Simulation summary

an Al2CaGe2(10-11) slab in P-3m1, #164 (9.7-Å-thick slab) was studied in PBE, where its computed band-gap energy equals 0.00 eV.